Calculated properties

- ZnGa2SnN4 [I-4], neutral Sn-on-Ga antisite (site 1 of 2), 40-atom cell, from the pure elements: DFT-r2SCAN formation energy 2.49 eV
- Ba5InAl5 [P-6m2], neutral H interstitial, 33-atom cell, from the pure elements: mBEEF (remark: doubtful: it includes the strain energy of another functional's geometry) formation energy -0.45 eV
- Zr3Ir2RhAl3 [P31m, #157], neutral Al-on-Ir antisite defect (Al_Ir), pure-element reservoirs, 27-atom supercell: DFT-HSE06 (remark: doubtful: it includes the strain energy of another functional's geometry) formation energy 1.38 eV
- NaSrLaBr6 [P3], neutral La interstitial, 27-atom cell, from the pure elements: DFT-r2SCAN formation energy 1.77 eV
- AuInTe2 [Pbcn], neutral Au vacancy, 32-atom cell, from the pure elements: r²SCAN+D3(BJ)-ATM (remark: doubtful) formation energy 0.68 eV
- Yb2Pd2In [P4/mbm, #127], neutral vacant Pd site (Va_Pd), pure-element reservoirs, 40-atom supercell: DFT-PBEsol formation energy 1.35 eV
- ordered Mg0.2Hg0.2Zn0.6Te [Cm, #8], neutral Mg-on-Zn antisite defect (Mg_Zn) (site 3 of 3), pure-element reservoirs, 30-atom supercell: DFT-r2SCAN formation energy -0.96 eV
- double perovskite LiLa2MoO6, neutral vacant O site (Va_O) (site 3 of 3), pure-element reservoirs, 40-atom supercell: DFT-r2SCAN formation energy 5.33 eV
- ordered W0.5Mo4.5Ge3 [C2, #5], neutral interstitial N (N_i), pure-element reservoirs, 32-atom supercell: DFT-HSE06 (remark: doubtful: it includes the strain energy of another functional's geometry) formation energy 1.63 eV
- C14 Be2W, neutral interstitial H (H_i), beryllium-rich, 36 atoms/cell: DFT-PBEsol formation energy 0.47 eV
- In5AlSb6 [P3m1, #156], neutral interstitial Li (Li_i), pure-element reservoirs, 36-atom supercell: DFT-PBEsol (remark: doubtful) formation energy -0.31 eV
- Ca6Sn2O [P-3m1, #164], neutral vacant Ca site (Va_Ca), pure-element reservoirs, 27-atom supercell: PET-OMAD-S (machine-learned potential) formation energy 0.88 eV